Simulation summary

Within HSE06+D3, triclinic NbS2IBr (P-1) is found to have a frequency of the lowest Γ-point optical mode (negative values denote imaginary frequencies) of 60.08 1/cm.

Within GGA-PBEsol, trigonal WGaScO6 (P-31c) is found to have a direction-averaged hole mass mh (harmonic mean) of 1.066 m₀, a polycrystalline shear modulus in the Voigt-Reuss-Hill approximation of 87.99 GPa, a Hill-averaged Young's modulus of 228.7 GPa, an elastic modulus C11 of 355.3 GPa and an elastic modulus C12 of 161.4 GPa.

In2Al5Sb4As3 (R3m) (at 2 GPa) was studied in N12, where its mean atomic volume equals 27 Å³/atom.

Within AM05, rhombohedral GaPd2La (R-3m) (on the lattice of LaNi2Ga) is found to have a theoretical band gap Eg of 0.0 eV.